First-principles data

crystal & system & method & remark & result \\
\hline
amorphous gallium zinc oxide with an atomic Ga:Zn ratio of 1:1 & O atom (bonded to 3 Ga; 3.82 Å from the defect) at interstitial H (charge +1; as a hydroxyl; nearest metals Zn at 2.2 Å, Ga at 2.3 Å, Zn at 2.4 Å, Zn at 2.6 Å and Ga at 2.6 Å) & r²SCAN & not checked against measurements; a learned potential made the glass; without the cell's charged background, about 0.2 eV higher per unit of positive charge; with the core hole its sign may differ & initial-state O 1s core-level shift (CLS) from the mean O binding energy in the defect-free film 0.81 eV; initial-state O 1s core-level binding energy shift relative to the same atom in the defect-free structure 0.01 eV \\
ClF3 adsorbed on chlorinated monoclinic HfO2(-111), with 2.3 terminal Cl and 6.9 bridging Cl per nm² & coverage 0.76 per nm², reacted: split into F2Cl2 (with Cl from the surface, on Hf) and F (on Hf), 1 Cl-F bond opened & RPBE-D3//r²SCAN+rVV10 & not checked against measurements; other products may be lower & adsorption energy of the reacted state relative to the gas-phase molecule (negative if exothermic) -0.98 eV \\